DFT results

| compound | space group | theory | remark | magnetic moment per atom [μB per atom] | experiment |
|---|---|---|---|---|---|
| SnInTe$_2$ | R$\bar{3}$m, rhombohedral | r2SCAN+rVV10 | - | 0.00 | - |
| bixbyite In$_2$O$_3$ | Ia$\bar{3}$, cubic | r2SCAN+U | - | 0.00 | - |
| AlW$_2$C | P6$_3$/mmc, hexagonal | r²SCAN | the magnetic order is undecided | 0.15 | - |
| Rh$_6$HfMg$_4$As$_6$ | Im$\bar{3}$m, cubic | r²SCAN | - | 0.00 | - |
| λ-Ta$_2$O$_5$ | - | r²SCAN | - | 0.00 | - |
| KPt2 | Fd-3m | r²SCAN | - | 0.00 | - |
| Cu$_6$Ge$_5$O$_{18}$S | P1, triclinic | r2SCAN+U | - | 0.00 | - |
| TlNaKRbF$_6$ | P$\bar{1}$, triclinic | HSEsol | - | 0.00 | - |
| AuCa$_2$N | R$\bar{3}$m, rhombohedral | r²SCAN | - | 0.00 | - |
| Ta$_7$Sn$_3$O$_{20}$ | Cc, monoclinic | r²SCAN | the magnetic order is undecided | 0.03 | - |
| MgLaSrSbO$_6$ | P2$_1$, monoclinic | r²SCAN | - | 0.00 | - |
| InPd$_2$Na$_2$ | P$\bar{3}$m1, trigonal | r2SCAN+rVV10 | - | 0.00 | - |
| Tl3Hf7TaSb4S24 | P312 | r²SCAN | - | 0.00 | - |
| Y17Zr2N21 | C2/m | r²SCAN | - | 0.00 | - |
| MnAs$_2$F$_{12}$ | R$\bar{3}$, rhombohedral | r2SCAN+U+rVV10 | - | 0.00 | - |
| AlNi$_9$U$_2$ | Immm, orthorhombic | GGA-PBEsol | the magnetic order is undecided | 0.00 | - |
| PdBa$_2$GeSi$_2$ | Pmm2, orthorhombic | optB88-vdW | - | 0.00 | - |
| HgCuTi$_2$ | P4mm, tetragonal | r²SCAN | the magnetic order is undecided | 0.09 | - |
| CrYB$_4$ | Pbam, orthorhombic | r2SCAN+rVV10 | - | 0.00 | - |
| Sn$_3$Cu$_8$Pd | Cmcm, orthorhombic | r²SCAN | - | 0.00 | - |
| ordered NaIn$_{0.4}$Ga$_{0.6}$O$_2$ | C2/m, monoclinic | r²SCAN | - | 0.00 | - |
| WTaCuO$_6$ | P$\bar{4}$2$_1$m, tetragonal | r2SCAN+U | - | 0.00 | - |
| ZnH$_4$As$_2$O$_8$ | Fdd2, orthorhombic | r²SCAN | - | 0.00 | - |
| Y3Ge2Si | Cmcm | r²SCAN | - | 0.00 | - |
| MoTaB$_2$ | P2$_1$/m, monoclinic | r²SCAN | - | 0.00 | - |
| ThSc$_2$CsAsTe$_3$ | R3m, rhombohedral | r²SCAN | - | 0.00 | - |
| BiCa$_2$I | C2/c, monoclinic | r²SCAN | - | 0.00 | - |
| Mg2 N2 Yb1 | P3̄m1 | r²SCAN | - | 0.00 | - |
| Ni$_4$GeAs | Pmn2$_1$, orthorhombic | r²SCAN | - | 0.00 | - |
| Mg$_3$Er$_4$Si$_2$ | Cmmm, orthorhombic | r²SCAN | 4f moments left out | 0.00 | - |
| ScK$_2$SbSe$_4$ | R$\bar{3}$m, rhombohedral | r2SCAN+rVV10 | - | 0.00 | - |
| half-Heusler IrMnSb | - | r²SCAN | the magnetic order is undecided | 1.15 | saturation moment per atom = 1.27 μB (C1_b half-Heusler) |